Computed values

* Si(111):H (1 H per top Si), etch step (*Si)Si(OH)3 → *Si(OH) + Si(OH)2(g) (Si(OH)2 leaving), 1.15 nm² surface cell: r2SCAN+rVV10 (remark: its k-points omit Γ, so the gap may be too wide) highest occupied level of the slab (before the step, relative to vacuum) -5.01 eV, lowest unoccupied level of the slab (before the step, relative to vacuum) -3.58 eV, highest occupied level of the slab (after the step, with any gaseous product gone, relative to vacuum) -4.98 eV, lowest unoccupied level of the slab (after the step, with any gaseous product gone, relative to vacuum) -3.56 eV
* low-cristobalite SiO2(101) carrying 4.9 single silanol (≡Si–OH) sites per nm², etch step (*O)3Si(CF3) + HF(g) + H2O(g) → (*O)2SiF(CF3) + *OH + H2O(g) (HF breaking the Si-O back bond, with H2O as the proton's relay), 1.63 nm² surface cell: r2SCAN+rVV10 highest occupied level of the slab (before the step, relative to vacuum) -8.40 eV, lowest unoccupied level of the slab (before the step, relative to vacuum) -1.65 eV, highest occupied level of the slab (after the step, with any gaseous product gone, relative to vacuum) -7.80 eV, lowest unoccupied level of the slab (after the step, with any gaseous product gone, relative to vacuum) -1.36 eV
* initially bare monoclinic HfO2(-111), after adsorbing 3.1 HCl per nm², 1.31 nm² cell: r2SCAN+rVV10 (remark: a rebuilt layer, which a real surface needn't reach) highest occupied level of the slab (relative to vacuum) -7.47 eV, lowest unoccupied level of the slab (relative to vacuum) -3.12 eV
* amorphous Si3N4 surface terminated with 4.3 NH2 and 4.3 NH per nm², etch step (*N)2(*NH)Si(NH2) + H2O(g) → (*N)(*NH)Si(NH2)(OH) + *NH (H2O breaking the Si-N back bond (to *N)), at the Si atom initially coordinated to four N atoms at 1.71, 1.71, 1.81 and 1.85 Å, breaking the 1.85 Å bond, 1.16 nm² supercell: r2SCAN+rVV10 (remark: one patch of a glass that a learned potential made; one site of one small amorphous model; the surface is metastable, as it has a lower form) highest occupied level of the slab (before the step, relative to vacuum) -4.52 eV, lowest unoccupied level of the slab (before the step, relative to vacuum) -0.78 eV, change in the cell's outward dipole (at the transition state, from the surface before the step) -0.17 e Å, Hirshfeld charge of the reacting N atom (at the transition state) -0.35 e